Calculated properties

Q: What does PBEsol+SOC give for a (110) slab of GaMnNiRu (F-43m, No. 216) (4.1 Å film) (remark: doubtful: it includes the strain energy of another functional's geometry)?
A: The surface energy is 2.11 J/m^2.

Task: estimate the MS-B86bl result for the (0001) surface of V2WMo2 (R-3m) (4.4 Å film) (remark: doubtful: it includes the strain energy of another functional's geometry).
Answer: surface energy 3.17 J/m^2

Q: What does PET-MAD-S 1.6 (machine-learned potential) give for a (001) slab of AlCa6Mg5 (Immm, No. 71) (8.2 Å film)?
A: The surface energy is 0.62 J/m^2.

Task: estimate the r²SCAN result for a (010) slab of CaRb2S4Zn2 (C2/m, No. 12) (4.0 Å film).
Answer: surface energy 0.38 J/m^2

Task: estimate the BLYP result for the (101) surface of IrCoGe4 (P4/mmm) (13.3 Å film) (remark: doubtful: it includes the strain energy of another functional's geometry).
Answer: surface energy 0.41 J/m^2

Q: What does PET-OMAD-S (machine-learned potential) give for a (110) slab of Pd5Sc4Y (P4/mmm, No. 123) (4.7 Å film)?
A: The surface energy is 1.10 J/m^2.

Task: estimate the LDA result for the (10-10) surface of Cd6S2Se3Te (P31m) (12.9 Å film) (remark: doubtful: it includes the strain energy of another functional's geometry).
Answer: surface energy 0.47 J/m^2

Task: estimate the PBEsol result for a (101) slab of Au4NiY5 (P4/mmm, No. 123) (3.4 Å film).
Answer: surface energy 1.38 J/m^2

Q: What does r²SCAN+rVV10+SOC give for the (100) surface of Pb2SeTe (Pmmn) (8.8 Å film) (remark: doubtful: it includes the strain energy of another functional's geometry)?
A: The surface energy is 0.36 J/m^2.

Q: What does PBEsol give for the (100) surface of Rh3GeBi2 (Cmc21) (11.6 Å film)?
A: The surface energy is 0.90 J/m^2.

Q: What does PBEsol give for a (001) slab of Ir3W (Pmmn, No. 59) (9.6 Å film)?
A: The surface energy is 3.22 J/m^2.

Task: estimate the PET-MAD-S 1.6 (machine-learned potential) result for the (010) surface of CaH2F4 (Fddd) (10.1 Å film).
Answer: surface energy 0.48 J/m^2

Q: What does r²SCAN give for the (001) surface of MgRh4Se8 (F-43m) (15.6 Å film)?
A: The surface energy is 0.39 J/m^2.

Task: estimate the r²SCAN-L result for a (110) slab of RhS4Ti2 (C2/m, No. 12) (9.7 Å film) (remark: doubtful: it includes the strain energy of another functional's geometry).
Answer: surface energy 0.77 J/m^2

Task: estimate the PET-MAD-S 1.6 (machine-learned potential) result for the (110) surface of Mg2ZrRh (P4mm) (4.6 Å film).
Answer: surface energy 1.22 J/m^2

Q: What does MACE-MPA-0 (machine-learned potential) give for a (010) slab of S6Sn5 (C2/m, No. 12) (16.9 Å film)?
A: The surface energy is 0.42 J/m^2.

Task: estimate the MEAM (force field) result for a (110) slab of Co5Mn (P4/mmm, No. 123) (5.2 Å film).
Answer: surface energy 2.04 J/m^2

Task: estimate the MACE-MPA-0 (machine-learned potential) result for the (10-10) surface of ZrRh3Ge2 (P63/mmc) (3.7 Å film).
Answer: surface energy 1.63 J/m^2

Q: What does MEAM (force field) give for the (010) surface of Ag5Cu4 (Fmmm) (4.0 Å film)?
A: The surface energy is 1.07 J/m^2.

Q: What does PET-OMat-S+D3(BJ) (machine-learned potential) give for a (100) slab of Be2P4SiSn (I-4, No. 82) (13.1 Å film)?
A: The surface energy is 1.35 J/m^2.

Task: estimate the rMS-RPBEl result for a (110) slab of CHf2N4Ti3 (I4mm, No. 107) (4.4 Å film) (remark: doubtful: it includes the strain energy of another functional's geometry).
Answer: surface energy 1.45 J/m^2

Q: What does rMS-RPBEl give for a (101) slab of Ir3MgZr2 (P4/mmm, No. 123) (12.4 Å film) (remark: doubtful: it includes the strain energy of another functional's geometry)?
A: The surface energy is 2.28 J/m^2.

Q: What does r²SCAN give for a (110) slab of RuTa3 (Fm-3m, No. 225) (4.5 Å film)?
A: The surface energy is 2.60 J/m^2.

Task: estimate the HSE06 result for a (010) slab of InLiMgO3 (Imm2, No. 44) (6.4 Å film).
Answer: surface energy 0.91 J/m^2

Q: What does HSE06 give for the (110) surface of B19 WIr (Pmma) (5.9 Å film) (remark: doubtful: it includes the strain energy of another functional's geometry)?
A: The surface energy is 3.69 J/m^2.

Q: What does LDA (VWN) give for a (001) slab of CHf5N4 (I4/mmm, No. 139) (11.3 Å film) (remark: doubtful: it includes the strain energy of another functional's geometry)?
A: The surface energy is 1.97 J/m^2.

Task: estimate the HSE06 result for the (110) surface of La5Se4S (I4/mmm) (6.0 Å film) (remark: doubtful: it includes the strain energy of another functional's geometry).
Answer: surface energy 0.47 J/m^2

Q: What does rev-vdW-DF2 give for a (0001) slab of Au2Ga2Sn (P6_3/mmc, No. 194) (19.1 Å film) (remark: doubtful: it includes the strain energy of another functional's geometry)?
A: The surface energy is 0.82 J/m^2.

Task: estimate the PBEsol result for a (010) slab of C2MoN2Zr3 (Cm, No. 8) (6.4 Å film).
Answer: surface energy 2.84 J/m^2

Q: What does PET-OMat-S (machine-learned potential) give for a (110) slab of Nb3Ti7 (C2/m, No. 12) (13.0 Å film)?
A: The surface energy is 1.75 J/m^2.

Task: estimate the rev-vdW-DF2 result for a (001) slab of Au2TiZn2 (Cmcm, No. 63) (8.6 Å film) (remark: doubtful: it includes the strain energy of another functional's geometry).
Answer: surface energy 1.39 J/m^2

Task: estimate the r²SCAN result for a (110) slab of AlCuNb (I4mm, No. 107) (12.2 Å film).
Answer: surface energy 1.96 J/m^2